[r2SCAN+rVV10//rev-vdW-DF2] reaction Mo(N(CH3)2)4(g) → Mo(s) + 4 HCN(g) + 4 H2(g) + 4 CH3(g) (remark: this method missed its lab check, putting depositions too far uphill): electronic reaction energy = 13.49 eV, reaction free energy with each gas at 1 bar (200 °C) = 4.03 eV, reaction free energy with each gas at 1 bar (300 °C) = 2.40 eV, reaction free energy with each gas at 1 bar (400 °C) = 0.78 eV
[r2SCAN+rVV10//rev-vdW-DF2] reaction Ru(CH2CHCH2)2(cod)(g) + 3 CH3CH2OH(g) → Ru(s) + 14/3 CH3CHCH2(g) + 3 CH3CHO(g), cod: 1,5-cyclooctadiene (remark: this method missed its lab check, putting depositions too far uphill): electronic reaction energy = 1.63 eV, reaction free energy with each gas at 1 bar (200 °C) = -2.60 eV, reaction free energy with each gas at 1 bar (300 °C) = -3.38 eV, reaction free energy with each gas at 1 bar (400 °C) = -4.16 eV
[optB88-vdW//rev-vdW-DF2] the reaction Rh(C2H4)2(acac)(g) + 14 HCOOH(g) → Rh(s) + 23 CO(g) + 29/2 H2(g) + 7 H2O(g), acac: acetylacetonate (remark: this method missed its lab check, putting depositions too far uphill): electronic reaction energy = 24.01 eV, reaction free energy with each gas at 1 bar (200 °C) = 0.00 eV, reaction free energy with each gas at 1 bar (300 °C) = -4.12 eV, reaction free energy with each gas at 1 bar (400 °C) = -8.25 eV
[r2SCAN+rVV10//rev-vdW-DF2] the reaction Ir(MeCp)(cod)(g) + 127/8 O2(g) → Ir(s) + 14 CO2(g) + 23/4 H2(g) + 15/4 H2O(g), cod: 1,5-cyclooctadiene (remark: this method missed its lab check, putting depositions too far uphill): electronic reaction energy = -62.91 eV, reaction free energy with each gas at 1 bar (200 °C) = -67.42 eV, reaction free energy with each gas at 1 bar (300 °C) = -68.22 eV, reaction free energy with each gas at 1 bar (400 °C) = -69.05 eV